Calculated properties

compound, case, functional, remark, result
bare copper(111), "inhibitor layer of 2,2,6,6-tetramethyl-3,5-heptanedione (enol) (bound by Hthd → C11H19O2* + ½ H2), 1.48 nm² cell", optB88-vdW//r2SCAN+rVV10, r2SCAN+rVV10 missed its lab check on layers' densities and losses, stepwise reaction energy per added molecule for a coverage increase from 0 to 0.7 molecules/nm² -0.68 eV; stepwise reaction energy per added molecule for a coverage increase from 0.7 to 1.3 molecules/nm² -0.72 eV; stepwise reaction energy per added molecule for a coverage increase from 1.3 to 2 molecules/nm² 0.27 eV
amorphous HfO2 with 6.7 OH/nm², "inhibitor layer of pyridine (bound by pyridine → pyridine*), 1.19 nm² cell", r2SCAN+rVV10, this method missed its lab check on layers' densities and losses; one patch of a glass that a learned potential made; this layer may not form, stepwise reaction energy per added molecule for a coverage increase from 0 to 0.8 molecules/nm² -1.37 eV